r2SCAN run on BaYFe2O5 [P4/mmm] finished: mean spins with what they induce (Fe) = 4.26 μB
r²SCAN+rVV10 run on BaCu2InSe4 [I-42m] finished: width of hyperbolic range = 0.15 eV, mean interband ε2 from 800 to 2500 nm = 2.3
r2SCAN run on orthorhombic Ru₅W [Amm2] finished: resistivity times mean free path along worst axis = 10.7 ×10⁻¹⁶ Ω m²
r2SCAN run on Ba2AuIn7 [P-4m2] finished: resistivity times mean free path along worst axis = 43.4 ×10⁻¹⁶ Ω m²
r2SCAN run on hexagonal In₄Mg₇ [P-6m2] finished: bulk modulus = 45 GPa
r²SCAN+rVV10 run on SrCaZnAs2 [Cmc21] finished: mean electron mass = 0.33 electron masses
r2SCAN run on monoclinic AlGa₃Ir₂Sc₂ [Cm] finished: mean Bader charge (Sc) = 1.63 e, mean Bader charge (Ir) = -2.37 e, mean Bader charge (Ga) = -0.03 e, mean Bader charge (Al) = 1.58 e
r2SCAN run on tetragonal Pd₁₂FeTi₃ [P4/mmm] finished: electrons per atom (filled shells, Ti 3d) = 2.6, band centre from the Fermi level (filled shells, Ti 3d) = -2.68 eV, electrons per atom (filled shells, Fe 3d) = 6.3, band centre from the Fermi level (filled shells, Fe 3d) = -4.23 eV, electrons per atom (filled shells, Pd 4d) = 9.3, band centre from the Fermi level (filled shells, Pd 4d) = -3.21 eV
r2SCAN run on tetragonal Pd₆FeV [P4/mmm] finished: net moment = 0.74 μB per atom
r²SCAN+rVV10 run on monoclinic Bi₂TlCs₂ [C2/c] finished: band centre from the Fermi level (filled shells, Bi 6s) = -10.27 eV, electrons per atom (filled shells, Bi 6p) = 3.7, band centre from the Fermi level (filled shells, Bi 6p) = -1.42 eV
r2SCAN run on A15 Fe finished: magnetisation = 2.61 T, spin polarisation at Fermi level = -71 % [lab value: Fe (bcc, Im-3m): saturation magnetisation = 2.154 T (298 K)]
r2SCAN run on hexagonal Ga₂FeTi₆ [P-62m] finished: wavelength (dip in reflectance) = 440 nm, reflectance (dip in reflectance) = 48 %
r²SCAN+U run on rhombohedral NiBiO₃ [R3] finished: gap slope with pressure = -36.5 meV/GPa, computed gap slope with log volume = 4.85 eV, computed least direct gap slope with log volume = 0.88 eV, log moment slope with log volume = 0.11, hydrostatic bulk modulus = 133 GPa
r²SCAN shifted to the HSE06 gap run on CuV2O6 [C2/c] finished: refractive index at long wavelengths = 2.10, electronic permittivity = 4.40, refractive index at 589 nm = 2.17, birefringence at long wavelengths = 0.184, birefringence at 589 nm = 0.205, Abbe number = 22
r2SCAN run on tetragonal PtRh₂Nb [P4/mmm] finished: volume = 14.8 Å³ per atom
r2SCAN run on orthorhombic NaRbGeO₃ [Pna2₁] finished: volume = 15.3 Å³ per atom
r2SCAN run on tetragonal Sn₃AsP₂ [I4/mmm] finished: elastic constant (C11) = 138 GPa, elastic constant (C12) = 64.5 GPa, elastic constant (C13) = 33.3 GPa, elastic constant (C33) = 164 GPa, elastic constant (C44) = 36.6 GPa, elastic constant (C66) = 67.5 GPa
r²SCAN+rVV10 run on orthorhombic NiFr₂Po₂ [Immm] finished: energy of formation = -0.58 eV per atom
r²SCAN+U run on trigonal V₂NiBiO₈ [P-3m1] finished: effective density of valence states at 300 K = 2.9e+20 per cm³, distance to the next valence band of its spin = 0.68 eV, distance to the valence top of the other spin = 0.60 eV
r²SCAN+U run on triclinic Cu₄MgGa₂Al₂O₂₀As₄ [P1] finished: volume = 13.5 Å³ per atom
r2SCAN run on tetragonal FeCo₂Si [P4/mmm] finished: mean Bader basin volume (Co) = 11.3 Å³, mean Bader basin volume (Fe) = 10.3 Å³, mean Bader basin volume (Si) = 11.0 Å³
r²SCAN+rVV10 run on tetragonal AmCsTe₄ [P4/nbm] finished: field gradient Vzz (Cs) = -6.62 ×10²¹ V/m², field gradient's asymmetry (Cs) = 0.05, quadrupole coupling size (Cs) = 0.549 MHz, highest NQR line (Cs) = 0.118 MHz, field gradient Vzz (Te) = 66.3 ×10²¹ V/m², field gradient's asymmetry (Te) = 0.46
r2SCAN run on cubic Pa₃AcRb₄O₁₂ [Im-3m] finished: net spin moment (with spin-orbit coupling) = 0.00 μB per formula unit
r2SCAN run on rhombohedral Al₄PtNi₃ [R3] finished: volume = 12.7 Å³ per atom
r2SCAN run on tetragonal Mn₂NpGe₂ [I4/mmm] finished: plasma frequency = 1.63 eV, rms Fermi velocity = 2.60 ×10⁵ m/s, resistivity times mean free path = 51.7 ×10⁻¹⁶ Ω m², lowest plasma frequency = 1.52 eV, highest plasma frequency = 1.84 eV, resistivity times mean free path along best axis = 41.6 ×10⁻¹⁶ Ω m²
r2SCAN run on orthorhombic GaPd₅Y₆ [Cmmm] finished: electrons per atom (filled shells, Y 4d) = 2.0, band centre from the Fermi level (filled shells, Y 4d) = -2.33 eV, electrons per atom (filled shells, Pd 4d) = 9.3, band centre from the Fermi level (filled shells, Pd 4d) = -3.35 eV, electrons per atom (filled shells, Ga 4s) = 1.2, band centre from the Fermi level (filled shells, Ga 4s) = -6.38 eV
r²SCAN shifted to the HSE06 gap run on trigonal Cu₂Mg₂Sr₃P₄ [P-3m1] finished: refractive index at 589 nm (across c) = 3.70, refractive index at 589 nm (along c) = 3.20
r²SCAN+rVV10 run on C5H4CuN3O [Pnma] finished: computed least direct gap = 1.09 eV
r²SCAN+rVV10 shifted to the HSE06 gap run on monoclinic C₁₅H₁₇FN₂O₅ [P2₁] finished: onset of direct absorption at 1 per μm = 3.80 eV, computed onset above band gap = 0.11 eV, onset of direct absorption at 10 per μm = 6.17 eV, direct absorption at 589 nm = 0.00 per μm, efficiency of an ideal solar cell 0.5 μm thick by direct absorption = 0.3 %
r2SCAN run on tetragonal PtRhTa₂ [I4/mmm] finished: reflectance (450 nm) = 55 %, reflectance (550 nm) = 60 %, reflectance (633 nm) = 57 %, reflectance (650 nm) = 57 %
r2SCAN run on tetragonal TaLiO₃ [P4/mbm] finished: field gradient Vzz (Li) = 0.157 ×10²¹ V/m², field gradient's asymmetry (Li) = 0.73, quadrupole coupling size (Li) = 0.152 MHz, highest NQR line (Li) = 0.082 MHz, field gradient Vzz (Ta) = -4.09 ×10²¹ V/m², field gradient's asymmetry (Ta) = 0.00
r2SCAN run on orthorhombic In₄ZnSr [Cmcm] finished: permittivity at 633 nm (ε1) = -21, permittivity at 633 nm (ε2) = 25